Computed values

Q: What does r2SCAN+rVV10 give for CuCrP2S6 [P21/c]?
A: The layer exfoliation energy is 18.4 meV/Å^2.

Q: What does r2SCAN+U+rVV10 give for beta-vanadia [P2_1/m, #11]?
A: The layer exfoliation energy is 24.5 meV/Å^2 and the exfoliation energy E_exf (dispersion term omitted) is 6.3 meV/Å^2.

Task: estimate the r2SCAN+D4 result for Ta6SeS [P4mm, #99].
Answer: layer exfoliation energy 28.1 meV/Å^2 and exfoliation energy E_exf (dispersion term omitted) 10.6 meV/Å^2

Q: What does r2SCAN+D4 give for lutetium tritelluride (LuTe3) [P-1, #2]?
A: The layer exfoliation energy is 12.8 meV/Å^2.

Q: What does r2SCAN+rVV10 give for rhombohedral arsenic(III) telluride?
A: The layer exfoliation energy is 22.4 meV/Å^2.

Q: What does r2SCAN+D4 give for BN [Fmm2]?
A: The layer exfoliation energy is 20.4 meV/Å^2 and the exfoliation energy E_exf (dispersion term omitted) is 6.1 meV/Å^2.

Task: estimate the r2SCAN+U+rVV10 result for vanadium(IV) fluoride (VF4) [Pmna, #53].
Answer: layer exfoliation energy 14.3 meV/Å^2

Task: estimate the r2SCAN+rVV10 result for 1T-TaSe2 [P-3m1].
Answer: layer exfoliation energy 23.9 meV/Å^2 and exfoliation energy E_exf (dispersion term omitted) 5.5 meV/Å^2

Task: estimate the r2SCAN+U+rVV10 result for Mn3H13P7O17 [P1, #1].
Answer: layer exfoliation energy 5.8 meV/Å^2

Q: What does r2SCAN+rVV10 give for Ru3BiO9 [R-3, #148]?
A: The layer exfoliation energy is 23.3 meV/Å^2.

Q: What does r2SCAN+U+rVV10 give for CuGa2Se4O12 [P2_1/c, #14]?
A: The layer exfoliation energy is 20.1 meV/Å^2 and the exfoliation energy E_exf (dispersion term omitted) is 6 meV/Å^2.

Task: estimate the r2SCAN+rVV10 result for PdNiTe2Se2 [Pm, #6].
Answer: layer exfoliation energy 39.7 meV/Å^2 and exfoliation energy E_exf (dispersion term omitted) 18.7 meV/Å^2

Q: What does optB86b-vdW give for AlSiS3 [R-3, #148]?
A: The layer exfoliation energy is 22.9 meV/Å^2.

Q: What does r2SCAN give for Rh2PdCsTe6 [P-31m, #162]?
A: The layer exfoliation energy is 24.9 meV/Å^2.

Task: estimate the r2SCAN+D4 result for Ir4Zr2Li3Te12 [P2/m, #10].
Answer: layer exfoliation energy 29.7 meV/Å^2 and exfoliation energy E_exf (dispersion term omitted) 14.5 meV/Å^2

Task: estimate the vdW-DF3-opt2 result for Tl2Ge7S8 [P2_1/c, #14].
Answer: layer exfoliation energy 21.5 meV/Å^2, IP of the freestanding monolayer 4.07 eV, 2D magnetization M_2D of a freestanding layer 0 μB per nm², calculated difference between the minimum direct gap and the fundamental band gap of the freestanding monolayer 0.11 eV and calculated bandgap difference ΔE_g (isolated layer minus bulk crystal) 0.43 eV